Simulation summary

When LiNaSe2Zn (C2/m) is calculated with HSE12+SOC, the theoretical bandgap energy is 2.98 eV.
We ran DFT (PBEsol) on the (110) surface plane of AuCu3 (Pmmm) (8.6 Å film) and found that its theoretical bandgap energy is 0.00 eV. When bulk AuCu3 (phase not stated) is measured, the band gap is 0 eV (metallic, no gap).
When the (100) surface plane of As2CaCoRu (I-4m2) (7.9 Å film) is calculated with hybrid DFT (HSE06), the theoretical bandgap energy is 0.00 eV.
When the (10-10) surface of Ti5Ta (P-62m) (8.7 Å film) is calculated with hybrid DFT (HSE06), the theoretical bandgap energy is 0.00 eV.